Calculated properties

Compound  Space group  System  Functional  Remark  Result
ordered SnS₀.₅Se₀.₅  Pmm2  -2% (001) biaxial strain  r²SCAN+SOC  -  E_strained − E_unstrained 6.789 meV per atom; average in-plane normal stress (+ tensile, − compressive) -2.080 GPa
SnGe₂SiO₈  Cmmm  -0.5% [100] uniaxial strain  rigid-ion Morse (force field)  -  E_strained − E_unstrained 0.331 meV per atom; tension-positive uniaxial stress -2.185 GPa
CdHgSTe  R3m  +1.5% biaxial strain in the (0001) plane  Stillinger-Weber (force field)  -  E_strained − E_unstrained 3.756 meV per atom; average in-plane normal stress (+ tensile, − compressive) 1.385 GPa
ordered Ga₀.₅Al₀.₅As  C222  +3% biaxial (010) strain at constant perpendicular cell length  PBE  -  E_strained − E_unstrained 18.26 meV per atom; average in-plane normal stress (+ tensile, − compressive) 3.871 GPa
ordered Sc₀.₅In₀.₅N  R3̄m  +3% [11̄00] uniaxial strain  HSE06+D3(BJ)  doubtful: it includes the strain energy of another functional's geometry  E_strained − E_unstrained 25.72 meV per atom
SnPbSe₂  R3̄m  +1.2% [112̄0] uniaxial strain  PET-OMat-S (machine-learned potential)  -  E_strained − E_unstrained 0.504 meV per atom; tension-positive uniaxial stress 0.486 GPa
Si₂CN₄  Aea2  +2.4% biaxial (001) strain at constant perpendicular cell length  GFN1-xTB (tight binding)  -  E_strained − E_unstrained 19.13 meV per atom; average in-plane normal stress (+ tensile, − compressive) 8.512 GPa
ordered CsBr₀.₅I₀.₅  P4/mmm  -1% (001) biaxial strain  MACE-MPA-0 (machine-learned potential)  -  E_strained − E_unstrained 0.729 meV per atom; average in-plane normal stress (+ tensile, − compressive) -0.258 GPa
Mg5Zn2O7  R-3m  -2.25% uniaxial strain along [11-20], other dimensions held  rigid-ion Morse (force field)  -  E_strained − E_unstrained 4.962 meV per atom; tension-positive uniaxial stress -7.728 GPa
VTiO₄  P2₁/c  -0.8% [100] uniaxial strain  PET-OMat-S (machine-learned potential)  -  E_strained − E_unstrained 0.446 meV per atom; tension-positive uniaxial stress -1.656 GPa
Sb₂SSeI₂  Pmn2₁  -2% (001) biaxial strain  PET-MAD-S 1.6+D3(BJ) (machine-learned potential)  -  E_strained − E_unstrained 3.184 meV per atom; average in-plane normal stress (+ tensile, − compressive) -0.836 GPa
Ga₂In₄P₃As₃  Cm  -1% [001] uniaxial strain  r2SCAN  -  E_strained − E_unstrained 0.532 meV per atom; tension-positive uniaxial stress -0.655 GPa
SnCSi₆  P4̄2m  +2.25% [001] uniaxial strain  rSCAN  -  E_strained − E_unstrained 3.409 meV per atom; tension-positive uniaxial stress 2.775 GPa
Mg₂GeO₄ (magnesium orthogermanate)  P3̄m1  +1% biaxial (0001) strain at constant perpendicular cell length  MACE-MPA-0 (machine-learned potential)  -  E_strained − E_unstrained 1.587 meV per atom; average in-plane normal stress (+ tensile, − compressive) 2.184 GPa
ordered CdS₀.₅Te₀.₅  P3m1  +0.5% [112̄0] uniaxial strain  PET-OMAD-S+D3(BJ) (machine-learned potential)  -  E_strained − E_unstrained 0.084 meV per atom; tension-positive uniaxial stress 0.196 GPa
BaCaTi2O6  P4/mmm  +4.5% biaxial strain in the (110) plane  rigid-ion Morse (force field)  -  E_strained − E_unstrained 48.63 meV per atom; average in-plane normal stress (+ tensile, − compressive) 13.27 GPa
Al₁₀CoMo  R3̄  +1.6% (0001) biaxial strain  EAM (force field)  doubtful: it relaxed to a cell whose proportions differ from the given one's by over 8%  E_strained − E_unstrained 3.653 meV per atom; average in-plane normal stress (+ tensile, − compressive) 2.124 GPa
TiZrHfSe₆  -  two-dimensional crystal, biaxial strain ε∥ = +0.75%  WC  -  E_strained − E_unstrained 0.607 meV per atom; mean in-plane stress (σxx + σyy)/2 (negative in compression) 0.606 N/m
wurtzite MgTe  P63mc  -4.5% biaxial strain in the (0001) plane  PBEsol  -  E_strained − E_unstrained 26.41 meV per atom; average in-plane normal stress (+ tensile, − compressive) -2.901 GPa
In₅CuO₈  F4̄3m  +0.5% [001] uniaxial strain  MACE-MPA-0 (machine-learned potential)  -  E_strained − E_unstrained 0.098 meV per atom; tension-positive uniaxial stress 0.449 GPa
ordered W₀.₂₅Mo₀.₇₅O₃  Pm  +2.4% (001) biaxial strain  rVV10  -  E_strained − E_unstrained 9.916 meV per atom; average in-plane normal stress (+ tensile, − compressive) 4.870 GPa
ordered W₀.₅Mo₀.₅Te₂  -  two-dimensional crystal, biaxial strain ε∥ = -1.2%  PET-MAD-S 1.6 (machine-learned potential)  -  E_strained − E_unstrained 3.049 meV per atom; mean in-plane stress (σxx + σyy)/2 (negative in compression) -1.105 N/m
SnPbO₂  P4/nmm  -1.6% (001) biaxial strain  PET-OMAD-S+D3(BJ) (machine-learned potential)  -  E_strained − E_unstrained 4.506 meV per atom; average in-plane normal stress (+ tensile, − compressive) -2.648 GPa
CoNiNa₂As₂  P4̄m2  -0.75% (110) biaxial strain  PET-OMat-S (machine-learned potential)  -  E_strained − E_unstrained 0.456 meV per atom; average in-plane normal stress (+ tensile, − compressive) -0.557 GPa
Sn₂Ge₂SeSTe₂  Pm  +3% biaxial (001) strain at constant perpendicular cell length  r²SCAN+rVV10  doubtful  E_strained − E_unstrained 10.83 meV per atom
MgGeO₃ (magnesium metagermanate)  Cm  +1% [100] uniaxial strain  rigid-ion Morse (force field)  -  E_strained − E_unstrained 0.437 meV per atom; tension-positive uniaxial stress 1.281 GPa
Mg2Pt2TlHgSi2  P3m1  +2.4% biaxial strain in the (0001) plane  PBE  doubtful  E_strained − E_unstrained 10.14 meV per atom
Sn2Ge3Te5  C2/m  +1% biaxial strain in the (001) plane  PBEsol  -  E_strained − E_unstrained 1.713 meV per atom; average in-plane normal stress (+ tensile, − compressive) 1.041 GPa
alpha-cesium tin triiodide  -  -0.8% (111) biaxial strain  PBE  doubtful  E_strained − E_unstrained 0.403 meV per atom
Hf3ZrO8  P-4m2  -0.5% biaxial strain in the (100) plane  PBE  -  E_strained − E_unstrained 0.552 meV per atom; average in-plane normal stress (+ tensile, − compressive) -1.348 GPa
Al3P2As  P3m1  -3.6% uniaxial strain along [0001], other dimensions held  MACE-MPA-0+D3(BJ) (machine-learned potential)  -  E_strained − E_unstrained 14.93 meV per atom; tension-positive uniaxial stress -6.400 GPa
CsBa2AsCl2  P-6m2  +2.25% uniaxial strain along [11-20]  PBE  -  E_strained − E_unstrained 1.623 meV per atom; tension-positive uniaxial stress 0.607 GPa